DFT results

[DFT-LDA] wurtzite-structure AlN with 12.5% cation-site occupancy by zirconium and 4.17% charge-compensating metal-site vacancies, fully relaxed, one Al40Zr6N48 SQS, uniform switching through the layered hexagonal (P6_3/mmc) structure (remark: not checked against measurements): switching barrier = 113.5 meV per formula unit, energy of the reversed state relative to the start, with the dopants left in place = 6.0 meV per formula unit, spontaneous polarization (half the charge switched along c) = 116.7 μC/cm²
[r2SCAN+rVV10] aluminum–silicon co-doped tetragonal HfO2 (P42/nmc), on 12.5% and 6.25% of cation sites respectively, with 3.12% of O sites vacant as compensation, 0 GPa, Hf26Al4Si2O62 quasirandom supercell, single configuration (remark: the tetragonal cell is distorted, and is tetragonal only on average): effective coordination number of O = 2.7, mean bond length of O = 2.010 Å
[detailed balance with unit sticking on rev-vdW-DF2] adsorbed HF on Al/Ni-terminated NiAl(110) (remark: this method missed its lab check on binding energies): log10 of the desorption rate constant in s⁻¹ (200 °C) = 11.7, log10 of the desorption rate constant in s⁻¹ (300 °C) = 12.0, log10 of the desorption rate constant in s⁻¹ (400 °C) = 12.2
[r2SCAN+rVV10//rev-vdW-DF2] the reaction Al(CH3)3I* → Al(CH3)3* + I* on Cu(111) (remark: this method puts whole depositions too far uphill; an adsorbate has partly split): reaction energy (each species adsorbed separately) = -0.44 eV
[PBEsol ΔSCF on r2SCAN+rVV10 geometries] non-crystalline Al2O3 carrying 7.2 OH per nm² of surface, surface Al atom (bonded to 4 O, and to F of the adsorbate; 1.5 Å below the adsorbate-free surface's top heavy atom) beside reacted SF4 (split into F2OS (with O from the slab, with no bond to the surface), HF (with H from the slab, with no bond to the surface) and F (on Al)), coverage 0.90 × 10¹⁴ cm⁻² (remark: its lab check passed, but had no case like this; one small patch, and a learned potential made the glass; the surface is metastable, as it has a lower form; other products may be lower): core-level Al 2p3/2 binding-energy shift (relative to the substrate's own line) = 0.62 eV
[r2SCAN meta-GGA] amorphous InGaZnO4 (a-InGaZnO4), Ga atom (bonded to 5 O; 3.96 Å from the defect) at an O vacancy (charge 0; the missing O was bonded to 1 In and 3 Zn; nearest metals Zn at 1.6 Å, In at 1.7 Å, Zn at 1.8 Å, Zn at 2.8 Å and Zn at 3.3 Å) (remark: such values missed their lab check; a learned potential made the glass; includes a lasting rearrangement of the glass): quadrupole coupling C_Q of ⁷¹Ga = 3.6 MHz, field-gradient asymmetry η = 0.69
[scalar-relativistic r2SCAN] Ni + Sr system (two neutral atoms in free space), lowest-energy electronic state found: energy of the next electron configuration found above the lowest (1.5 Å apart) = 0.97 eV, energy of the next electron configuration found above the lowest (1.6 Å apart) = 0.98 eV
[r2SCAN+rVV10 + harmonic transition-state theory on rescaled r2SCAN geometries and vibrations] Al (Fm-3m), O migration by the interstitial mechanism (remark: the same calculation in r2SCAN missed its lab check on diffusivities): log10 of the diffusivity in m²/s (100 °C) = -23.0, log10 of the diffusivity in m²/s (400 °C) = -15.4, log10 of the diffusivity in m²/s (800 °C) = -11.9, activation energy of diffusion (Arrhenius slope at 400 °C) = 1.27 eV, log10 of the diffusion prefactor D0 in m²/s (400 °C) = -5.9